DFT results

formula; space group; system; functional; remark; result
Ru atom inserted into amorphous HfSiO4; -; q = +3, midgap Fermi level, mean over the most stable site in each supercell; r²SCAN+rVV10 on r²SCAN geometries; "not checked against measurements; a learned potential made the glass"; "solution energy (against bulk Ru) 4.08 eV; solution energy (against a free Ru atom) -2.59 eV"
diamond cubic Si; -; Fe in an interstitial position, charge +1, spin 3/2, about C3v symmetry, nucleus: Si with 4 Si at 2.36 to 2.42 Å and 1 Fe at 2.70 Å, 2.7 Å from the atom with the most spin, mean of 3 alike; DD-PBE0 on HSE06 geometries; the isotropic part lacks core polarization; "isotropic ²⁹Si hyperfine coupling a -5.70 MHz; axial ²⁹Si hyperfine coupling b (A∥ = a + 2b) -1.38 MHz"
beta-Ga2O3; C2/m; As atom occupying an O lattice site, O site, CN = 3 (Ga), d_avg = 1.91 Å, M = 1 μB (q = +2), 0 μB (q = +1), metastable at q = +1; HSE06; "one charge is never the lowest (negative U); the host also self-traps holes; such barriers missed their lab check, and real ones can be far lower"; "classical capture barrier from the configuration-coordinate curves (hole capture at charge +1) 0.34 eV; Marcus capture barrier (hole capture at charge +1) 0.28 eV"
perovskite SrTiO3 with 1 Ti replaced by Hf in a supercell of 4 formula units; -; (001)-oriented film clamped to a SrMoO3 substrate lattice, P1 phase, pseudocubic axes with a ≤ b, monodomain at 0 K and fixed strain; PBEsol; "the same calculation in r2SCAN+rVV10 missed its lab check; for one orientation of the dopants; the cell is polar, so this may be a frozen ferroelectric's response; omits the quantum motion that keeps real SrTiO3 non-polar"; "mean static permittivity 69.3; static permittivity normal to the film 51.1; static permittivity along a 74.9; static permittivity along b 81.9; static permittivity along c 51.1"
c-[CH(O)CHCHCHCH]* + O* → c-[CCH(O)CHCHCH]* + OH* on Ru(10-15); -; -; r²SCAN+rVV10//rev-vdW-DF2; not checked against measurements; reaction energy (each species adsorbed separately) 0.16 eV
gas-phase dissociation WO2(OEt)2⁻ → WO(OEt)2⁻ + O; -; -; ωB97M-V//ωB97X-D3(BJ); not checked against measurements; dissociation energy at 0 K 7.25 eV
alpha-Al2O3; R-3c; Sb atom occupying an Al lattice site, in the q = +2 charge state; r2SCAN; -; displacement of Sb from the lattice site 0.00 Å
N2 on (2×1) Si0.5Ge0.5(100) with the dimer dangling bonds saturated by chlorine, one Cl per dimer atom; -; adsorbed without dissociation, 0.82/nm²; rev-vdW-DF2//r²SCAN+rVV10; "not checked against measurements; one random arrangement of the alloy"; adsorption energy (negative if bound) -0.09 eV
NH2O⁻-mediated Si–N bond breaking in the Si(OH)3-N(SiH3)2 cluster model of silicon nitride in water; -; 3 extra explicit H2O, [etchant] = 1 M, associative pathway; r²SCAN-D4/SMD//B3LYP-D4; "this method missed its lab check; the change with temperature is unreliable; ωB97M-V's Si-N barriers are far below those from measured etch rates"; log10 of the Eyring rate per bond in s⁻¹ (80 °C, 1 mol/L of etchant) 2.2
gas-phase reaction Ru(CO)2(N2)⁻ → Ru(CO)2⁻ + N2; -; -; ωB97M-V//ωB97X-D3(BJ); not checked against measurements; dissociation energy at 0 K 0.87 eV
the reaction HCl* → Cl* + H* on Al-terminated θ-CuAl2(001) precovered with 5.5 Cl per nm²; -; 1.46 nm² cell; harmonic transition-state theory on rev-vdW-DF2; "this method missed its lab check on clean surfaces' barriers; an adsorbed state may be short-lived"; "log10 of the forward rate constant in s⁻¹ (200 °C) 8.7; log10 of the forward rate constant in s⁻¹ (300 °C) 9.3; log10 of the forward rate constant in s⁻¹ (400 °C) 9.6"
dielectric stack of HfO2 on nitrided SiO2 on the (001) surface of silicon; -; "Si atom (bonded to 2 O at 1.64 to 1.75 Å and 2 N at 1.68 to 1.69 Å; 1.1 Å into the amorphous SiO2 from the SiO2/HfO2 interface nearest the channel's lower face) in a stack"; HSE06 ΔSCF; "atoms' shifts narrowly missed their lab check; one small model of the interface; the frozen core made Si's shifts 12% too large in test molecules; includes this model's interface dipole"; core-level Si 2p binding-energy shift (relative to the mean line inside the Si) 3.00 eV